With PBE, we obtain for Ag3GeS3 (R-3) a heat of formation of -0.13 eV atom⁻¹.

With r²SCAN, we obtain for lithium yttrium scandium oxide (Li₆YScO₆) (R3, rhombohedral) a cell volume per atom of 10.2 A^3/atom.

Calculations on strontium silver arsenide (SrAg₄As₂) (R-3m, rhombohedral) with PBE yield a D_calc of 7.41 g/cm³, a formation energy with respect to competing phases of 22 meV/atom, a cohesive energy Ec of 2.84 eV atom⁻¹ and a total DOS at the Fermi energy of 0.10 per eV per atom.

With r²SCAN, we obtain for PbMo₆Se₆S₂ (R-3, rhombohedral) a computed VBM–CBM gap of 0.00 eV.

With r²SCAN, we obtain for the Y-V-Co compound Y₂V₂Co₁₅ (R-3m, rhombohedral) a D_calc of 7.98 g/cm³, a formation energy with respect to competing phases of 21 meV/atom and a cohesive energy Ec of 4.73 eV atom⁻¹.

Calculations on strontium copper oxide (Sr₂CuO₃) (Immm, orthorhombic) with PBE yield a D_calc of 5.34 g/cm³, a formation energy with respect to competing phases of -27 meV/atom and a cohesive energy Ec of 4.76 eV atom⁻¹.

Calculations on Mg(BH₄)₂ (P-3m1, trigonal) with r2SCAN+rVV10 yield a heat of formation of -0.14 eV atom⁻¹.

With PBE, we obtain for barium bismuth oxide (Ba₂BiO) (I4/mcm, tetragonal) a heat of formation of -1.79 eV atom⁻¹.

With r²SCAN, we obtain for K2TcF6 (P-3m1) a D_calc of 3.62 g/cm³, a formation energy with respect to competing phases of -135 meV/atom and a cohesive energy Ec of 4.33 eV atom⁻¹.

With PBE, we obtain for AcUC2H (Imma) a heat of formation of -0.03 eV atom⁻¹.

With r2SCAN+D4, we obtain for TaXeF7 (P1) a D_calc of 4.54 g/cm³.

Calculations on copper magnesium telluride (Cu₂MgTe₂) (P-3m1, trigonal) with r²SCAN yield a D_calc of 6.19 g/cm³, a formation energy with respect to competing phases of 113 meV/atom and a cohesive energy Ec of 3.16 eV atom⁻¹.

With r2SCAN+rVV10, we obtain for cobalt manganese sulfide (CoMnS₂) (P-4m2, tetragonal) a D_calc of 3.82 g/cm³, a formation energy with respect to competing phases of 24 meV/atom, a cohesive energy Ec of 4.43 eV atom⁻¹ and a total DOS at the Fermi energy of 0.04 per eV per atom.

Calculations on BaCuSi2O6 (P2/m) with r²SCAN yield a computed VBM–CBM gap of 1.90 eV.

Calculations on Sr₂Eu₂Sb₂O (I4/mmm, tetragonal) with r2SCAN+rVV10 (remark: the magnetic order is undecided) yield a maximum local magnetic moment of 6.64 Bohr magnetons, a magnetic polarization J of 0.80 T, a Fermi-level spin polarization magnitude of 95 % and an energy by which FM order is favored over the best competing order of 0.0 meV per magnetic atom.

Calculations on BaCoS2 (Cmcm) with HSE06 yield a computed direct band gap of 3.02 eV and a D_calc of 4.43 g/cm³.

Calculations on manganese fluoride (MnF₃) (P6/m, hexagonal) with r2SCAN+U yield a magnetic moment per atom of 1.00 μB/atom.

Calculations on AgSeS2 (C2) with PBE yield a cell volume per atom of 24.4 A^3/atom.

Calculations on rubidium cadmium iodide (Rb₄CdI₆) (Im-3m, cubic) with r2SCAN+rVV10 yield a heat of formation of -1.39 eV atom⁻¹.

With r²SCAN, we obtain for cesium cadmium hydride (Cs₃CdH₅) (I4/mcm, tetragonal) a cell volume per atom of 24.7 A^3/atom.

With r2SCAN+rVV10, we obtain for thallium terbium telluride (Tl₄TbTe₅) (P3m1, trigonal) a heat of formation of -0.56 eV atom⁻¹.

Calculations on BaMoO3Br2 (Cm) with r2SCAN+rVV10 yield a D_calc of 4.92 g/cm³, a formation energy with respect to competing phases of 130 meV/atom and a cohesive energy Ec of 4.98 eV atom⁻¹.

With r2SCAN+rVV10, we obtain for Cs3As5O9 (P31m) a magnetic moment per atom of 0.00 μB/atom.

With r²SCAN, we obtain for the Ta-Mo-Ni compound Ta₁₂Mo₂Ni₅ (F222, orthorhombic) a cell volume per atom of 15.9 A^3/atom.